First-principles data

BaIn2Te2 (space group R-3m) by optB86b-vdW -> total magnetic moment per atom 0.00 Bohr magnetons per atom
Pt2MnAl (space group I4/mmm) by DFT (r2SCAN) -> total magnetic moment per atom 1.09 Bohr magnetons per atom